Pb3O4 [P42/mbc]
functional: G0W0@r²SCAN (with r²SCAN's spin-orbit coupling added)
computed excess of the least direct gap over the band gap by G0W0 with spin-orbit coupling: 0.06 eV

vacancy-ordered double perovskite Cs2TeBr6 [Fm-3m]
functional: G0W0@r²SCAN (with r²SCAN's spin-orbit coupling added)
computed excess of the least direct gap over the band gap by G0W0 with spin-orbit coupling: 0.30 eV